1. LiAlO2 (Fd-3m): HSE06 calculated smallest direct band-gap energy E<sub>g</sub>,dir 8.37 eV, ρ 3.48 g/cm³, ΔE vs. competing phases 9 meV/atom [expt.: LiAlO2 (γ, P41212): density 2.55 g/cm³]
2. Ba<sub>3</sub>ZnS<sub>4</sub> (P2<sub>1</sub>/m): HSE06 calculated smallest direct band-gap energy E<sub>g</sub>,dir 2.95 eV
3. TiGeO<sub>4</sub> (Cmmm): HSE06 calculated smallest direct band-gap energy E<sub>g</sub>,dir 2.90 eV
4. CsNaTe (P4/nmm): HSEsol calculated smallest direct band-gap energy E<sub>g</sub>,dir 2.93 eV, ρ 4.02 g/cm³, ΔE vs. competing phases -48 meV/atom